First-principles data

When the first transition state in the aqueous cleavage of the Si-O bond of Si(OH)3-OAs(OH)2 (a cluster model of arsenic-doped oxide) by F⁻ (3 further explicit waters, etchant at 1 mol/L, associative path; at this point: Si-F forms) is calculated with ωB97M-V/SMD//B3LYP-D4, the Si-O WBO (bond to leaving group) is 0.70, the net atomic charge of the silicon centre from intrinsic atomic orbitals is 1.89 e, the IAO partial charge of the leaving oxygen atom is -0.96 e and the Wiberg index of the developing Si···F bond is 0.23.
We ran LAK on r2SCAN geometries on an In atom (bonded to 5 O at 2.08 to 2.23 Å) in amorphous InGaZnO4 of low density (4.75 g/cm³) (defect-free, quenched sample 5) (remark: such values missed their lab check, which had only other elements; a learned potential made the glass) and found that its ¹¹⁵In NQCC (C_Q) is 323 MHz.
When the reaction O-H* + Hf(NMe2)4 → O-Hf(NMe2)3* + HNMe2 (first ligand exchange) on OH/NH-terminated β-Si3N4(0001) (6.0 OH nm⁻², 6.0 NH nm⁻²) (1.50 nm² cell) is calculated with r2SCAN+rVV10, the zero-point correction to E_ads before reaction is 0.01 eV and the zero-point correction to ΔE_rxn, from the separated reactants to the separated products is 0.01 eV.
We ran RPBE ΔSCF on r2SCAN+rVV10 geometries on a surface Ni atom (bonded to 6 Al and 4 Ni, and to C of the adsorbate; level with the adsorbate-free surface's top heavy atom; one of 2 alike) beside intact adsorbed Mo(CO)6 on bare NiAl(110) (coverage 1.08 per nm²) (remark: its lab check passed, but had no case like this; at best metastable, as a reacted form is lower) and found that its binding energy of the Ni 2p3/2 photoemission line (zero at the Fermi level, calibrated using one measured line) is 853.55 eV and its Ni 2p3/2 relative binding energy (substrate line set to zero) is 0.68 eV.